DFT results

cubic Ni3Ge(110)/monoclinic CuAl(11-2) was studied in r2SCAN+rVV10, where its W_sep equals 4.39 J/m^2, its shortest interatomic distance across the interface equals 2.29 Å and its ΔΦ (Ni3Ge relative to CuAl) equals -0.11 eV. tetragonal AlInP2(001) [zincblende (100)] grown on cubic CaTe(100) was studied in r2SCAN+rVV10 with HSE06 band edges, where its barrier height for holes going from AlInP2 to CaTe equals -0.03 eV and its barrier height for electrons going from CaTe to AlInP2 equals 0.13 eV. Within r2SCAN, Ge in place of Si at the interface of ZrSi2(010) on Si(001) (1.69×10¹⁴ per cm²) (remark: an idealized interface; this method failed its lab check) is found to have an electron injection barrier at the contact of 0.23 eV and a hole barrier height of 0.55 eV. Within r2SCAN with HSE06 band edges, a Ti3Cu4/Ge(100) Schottky contact (remark: this method failed its lab check) is found to have an electron Schottky barrier of 0.59 eV and a hole Schottky barrier of 0.06 eV. Within r2SCAN+rVV10, I-42d CuGaS2(110) on F-43m CdTe(110) is found to have a W_sep of 0.30 J/m^2, a shortest interatomic distance across the interface of 2.59 Å and an interfacial dipole energy of 0.36 eV. an Y5Si3/Si(100) Schottky contact, with Li segregation was studied in r2SCAN with HSE06 band edges (remark: this method failed its lab check), where its electron Schottky barrier equals 0.26 eV and its hole Schottky barrier equals 0.86 eV. tetragonal ZnGeP2(110) grown on tetragonal CuGaS2(110) was studied in r2SCAN+rVV10 with HSE06 band edges (remark: not checked against measurements), where its barrier height for holes going from ZnGeP2 to CuGaS2 equals 0.38 eV and its barrier height for electrons going from CuGaS2 to ZnGeP2 equals 0.06 eV. Within r2SCAN with HSE06 band edges, a Nb3Ir/SiGe(110) Schottky contact (remark: this method failed its lab check) is found to have an electron Schottky barrier of 0.52 eV and a hole Schottky barrier of 0.52 eV.